Calculated properties

silicon(110)/ErAu interface by r²SCAN with HSE06 band edges (remark: this method failed its lab check; 4f levels left out) → electron barrier 0.51 eV, hole barrier 0.61 eV
krypton difluoride (211) (I4/mmm) deposited on xenon difluoride (110) (I4/mmm) by r²SCAN+rVV10 with HSE06 band edges → valence offset (film less substrate) -1.77 eV, conduction offset (film less substrate) -1.01 eV
zinc selenide (110) (F-43m) deposited on gallium phosphide (110) (F-43m) by r²SCAN+rVV10 with HSE06 band edges (remark: this method missed its lab check) → conduction offset (film less substrate) -0.35 eV
AlGaAs2(110)/Zr3Cu4Si2 interface by r2SCAN → interface energy 0.42 J/m²
barium zirconate (100) (Pm-3m) (distorted by relaxation)/platinum(100) (Fm-3m) interface by r²SCAN+rVV10 (remark: this method missed its lab check) → static permittivity of the film's bulk crystal along the normal 50.1, electronic permittivity of the film's bulk crystal along the normal 4.51
tellurium dioxide (101) (P41212)/cadmium oxide (100) (Fm-3m) interface by r²SCAN+rVV10 → work of separation 0.76 J/m², shortest distance across 2.09 Å, interface dipole 0.57 eV
AlInAs2(100) (P-4m2) [zincblende (110)]/AlGaAs2(100) (P-4m2) [zincblende (110)] interface by r²SCAN+rVV10 → work of separation 1.94 J/m², shortest distance across 2.43 Å, interface dipole 0.05 eV
platinum silicide (011) (Pnma)/Ti3Se4(11-20) (P63/m) interface by r²SCAN+rVV10 → work of separation 0.86 J/m², shortest distance across 2.43 Å, contact potential 0.55 eV
lanthanum fluorosulfide (001) (P4/nmm) deposited on silicon carbide (110) (F-43m) by r²SCAN+rVV10 with HSE06 band edges → valence offset (film less substrate) -1.02 eV, conduction offset (film less substrate) -0.89 eV
copper(001) on top of tungsten disilicide (101) by r²SCAN+rVV10 → work of separation 3.25 J/m², work of adhesion (at most twice the metal's surface energy) 3.25 J/m², contact angle 53 degrees, spacing 1.73 Å
Fm-3m Rh(100) on I41/a CaZnF4(001) by r²SCAN+rVV10 → shortest distance across 2.18 Å, interface dipole 0.15 eV
F-43m BP(110) on I41/amd TiO2(101) by r²SCAN+rVV10 with HSE06 band edges → valence offset (film less substrate) 2.73 eV, conduction offset (film less substrate) 1.08 eV